{"compound": "MgTiCl₆", "space_group": "P3", "method": "r²SCAN", "computed bandgap [eV]": 1.46}
{"compound": "Eu3ScPt4", "space_group": "P4/mmm", "method": "r²SCAN", "stiffness matrix element C13 [GPa]": 67.29, "stiffness matrix element C33 [GPa]": 144.5, "stiffness matrix element C44 [GPa]": 30.02, "maximum site-projected spin moment [Bohr magnetons]": 6.803, "ν_VRH": 0.342, "polycrystalline longitudinal sound velocity [km/s]": 3.273}
{"compound": "CoRu₂Pd₃", "space_group": "R32", "method": "GGA-PBEsol", "density of states within about 0.2 eV of the Fermi energy [states/eV per atom]": 1.394, "DOS spin polarization near E_F [%]": -17.85, "maximum site-projected spin moment [Bohr magnetons]": 1.769}
{"compound": "Nb2RuCo3", "space_group": "R-3m", "method": "GGA-PBEsol", "V/N [A^3/atom]": 13.0}